Computed values

When monoclinic ZrO2 (P21/c) alloyed with Ce at 6.25% of the metal sites (in-plane cell vectors of the polar phase's (001) plane scaled by +2% biaxial strain, own orientation of lowest energy, one special quasi-random Zr30Ce2O64 cell) is calculated with GGA-PBEsol (remark: not checked against measurements), the pseudocubic lattice parameter, shortest axis is 5.173 angstrom, the intermediate-length cell edge in the pseudocubic setting is 5.179 angstrom and the length of the longest pseudocubic cell edge is 5.379 angstrom.
We ran r²SCAN on t-HfO2 (space group P42/nmc) with 12.5% Si placed in adjacent cation planes in turn, the planes perpendicular to c of the polar phase (no external stress, supercell composition Hf28Si4O64) (remark: not checked against measurements; the tetragonal cell is distorted, and is tetragonal only on average) and found that its pseudocubic lattice parameter, shortest axis is 5.004 angstrom, its intermediate-length cell edge in the pseudocubic setting is 5.005 angstrom and its length of the longest pseudocubic cell edge is 5.238 angstrom.
We ran r²SCAN on tetragonal (P42/nmc) Hf0.5Zr0.5O2 (clamped to the polar phase's (111) plane at 0% biaxial strain, in its own lowest orientation, one quasi-random Hf16Zr16O64 cell) (remark: not checked against measurements) and found that its pseudocubic lattice parameter, shortest axis is 5.073 angstrom, its intermediate-length cell edge in the pseudocubic setting is 5.075 angstrom and its length of the longest pseudocubic cell edge is 5.220 angstrom.
We ran LDA on the polar Pca2₁ phase of ZrO2 with 6.25 cat.% Sc and compensating vacancies on 1.56% of O sites (in-plane cell vectors of the polar phase's (001) plane scaled by -2% biaxial strain, own orientation of lowest energy, one special quasi-random Zr30Sc2O63 cell) (remark: not checked against measurements) and found that its pseudocubic lattice parameter, shortest axis is 4.915 angstrom, its intermediate-length cell edge in the pseudocubic setting is 5.097 angstrom and its length of the longest pseudocubic cell edge is 5.228 angstrom.